DFT results

When C4H6Cl10Sn4 (P-1) is calculated with rVV10 (remark: without LO-TO splitting), the ω_max(Γ) is 3034 cm-1.